DFT results

[DFT-r2SCAN] tetragonal SrMgTiO₄ (P4/nbm): density = 3.39 g/cm3, ΔE vs. competing phases = 315 meV/atom, atomization energy per atom = 5.79 eV atom⁻¹
[r2SCAN+U] orthorhombic CsCoO₂ (P2₁2₁2₁): atomic volume = 18.0 Å^3/atom
[r2SCAN+rVV10] monoclinic H₂TeO₄ (Pc): calculated band-gap energy = 2.63 eV
[DFT-r2SCAN] cubic NaZrIrSn (F-43m): magnetic moment = 0.00 Bohr magnetons per atom
[DFT-PBEsol] rhombohedral CaLuPd₆Ge (R3m): atomic volume = 17.3 Å^3/atom
[DFT-r2SCAN] monoclinic Fe₃GaO₆ (Pc): maximum local moment m_max = 3.74 μB, J_s = 0.00 T, E(lowest non-FM order) − E(FM) = -318 meV per magnetic atom
[DFT-r2SCAN] rhombohedral KMgBe₃F₉ (R3): ΔE_f = -3.54 eV atom⁻¹
[r2SCANh] monoclinic ordered LiBr₀.₇₅Cl₀.₂₅ (Pm): calculated minimum vertical gap between the valence and conduction bands = 6.38 eV, density = 2.65 g/cm3, ΔE vs. competing phases = 4 meV/atom
[G0W0 with spin-orbit coupling] tetragonal KAuF₄ (I4/mcm): calculated band-gap energy = 6.82 eV
[r2SCAN+rVV10] KTi2VO6 (Cmcm): density = 3.58 g/cm3, ΔE vs. competing phases = 15 meV/atom, atomization energy per atom = 6.31 eV atom⁻¹
[DFT-r2SCAN] cubic NaLiS (P2₁3): density = 1.68 g/cm3, ΔE vs. competing phases = 65 meV/atom, atomization energy per atom = 3.21 eV atom⁻¹
[DFT-r2SCAN] cubic HoPd₂Sb (Fm-3m) (remark: 4f moments left out): magnetic moment = 0.00 Bohr magnetons per atom
[DFT-r2SCAN] Sr2CuMnO5 (P42/mmc): ΔE_f = -2.29 eV atom⁻¹
[DFT-PBE] tetragonal MgFe₂Ge₂ (I4/mmm): density = 6.01 g/cm3, ΔE vs. competing phases = 128 meV/atom, atomization energy per atom = 3.81 eV atom⁻¹, total DOS at the Fermi energy = 0.58 per eV per atom
[DFT-PBE] HfV2 (Imma): ΔE_f = 0.04 eV atom⁻¹
[r2SCAN+rVV10] tetragonal Li₄TlBr₅ (I4/m): density = 4.31 g/cm3, ΔE vs. competing phases = 83 meV/atom, atomization energy per atom = 3.12 eV atom⁻¹
[r2SCAN+U] monoclinic LaNiO₂ (C2/m): calculated band-gap energy = 2.31 eV
[DFT-HSE06] double perovskite LiLa₂SbO₆: calculated band-gap energy = 6.08 eV
[DFT-r2SCAN] hexagonal Lu₂CTe (P6₃/mmc): atomic volume = 20.6 Å^3/atom
[r2SCAN+rVV10 with independent particles and HSE06's gap, at 589 nm] Cs₂SnI₆ double perovskite, gap: HSE06, wavelength: 589, thickness: 500: n at 589 nm = 2.21, birefringence at 589 nm = 0.000
[r2SCAN+rVV10] Ti3N3IBr2 (Pmmn), no spin: density = 4.54 g/cm3, atomization energy per atom = 5.28 eV atom⁻¹
[DFT-r2SCAN] orthorhombic CuCr₂Se₃Cl (Ima2): density = 5.17 g/cm3, ΔE vs. competing phases = 17 meV/atom, atomization energy per atom = 3.66 eV atom⁻¹
[r2SCAN+rVV10] hexagonal ThZr₂I₆ (P6₃/mcm): ΔE_f = -1.07 eV atom⁻¹
[r2SCAN+rVV10] TlGdAgTe4 (P4/nmm): magnetic moment = 0.00 Bohr magnetons per atom
[r2SCAN+U+rVV10] CoSO4 (Pnma): density = 3.82 g/cm3, ΔE vs. competing phases = -213 meV/atom [lab value: density 3.71 g/cm³ (H0_9 type)]
[DFT-r2SCAN] monoclinic AgSO₃F (P2₁): density = 4.07 g/cm3, ΔE vs. competing phases = 18 meV/atom, atomization energy per atom = 3.81 eV atom⁻¹
[DFT-r2SCAN] tetragonal Ce₂Sb (I4/mmm): maximum local moment m_max = 1.27 μB, J_s = 0.40 T, absolute spin polarisation at the Fermi level = 37 %
[DD-r2SCANH with spin-orbit coupling] monoclinic CuPSe₄ (C2/c): smallest vertical gap relative to the band gap E_g, both from DD-r2SCANH = 0.03 eV
[DFT-r2SCAN] tetragonal AgAl₃As₂Se₂ (P-4m2): density = 4.33 g/cm3, ΔE vs. competing phases = 18 meV/atom, atomization energy per atom = 3.72 eV atom⁻¹
[DFT-r2SCAN] tetragonal Na₂Ti₂Sb₂O (I4/mmm): maximum local moment m_max = 0.57 μB, J_s = 0.00 T, absolute spin polarisation at the Fermi level = 0.0 %, E(lowest non-FM order) − E(FM) = -27.7 meV per magnetic atom
[DFT-r2SCAN] monoclinic Cu₃Mn₂Cl₁₀ (C2/m): ΔE_f = -1.03 eV atom⁻¹
[DFT-r2SCAN] AcIn3 (P63/mmc): rigidity modulus = 27.1 GPa, Young's modulus of elasticity = 69 GPa